Simulation summary

At the PW91 level, the BaSbBr(010) surface [Fdd2] (12.8 Å film) shows a surface energy σ of 0.3 J m-2.
According to DFT (PBE), Ti2GeO6 [C2] has a formation energy of -2.5 eV/atom.
At the PET-OMAD-S+D3(BJ) (machine-learned potential) level, a neutral Te vacancy (site 2 of 6) in BiSb3Te6 [Cm] (30-atom cell, from the pure elements) shows a ΔEf of 1.6 eV.
According to HSE06@PBE, the ordered Mg0.5Zn0.5Se(11-20) surface [P3m1] (4.1 Å film) has a calculated Eg of 3.9 eV.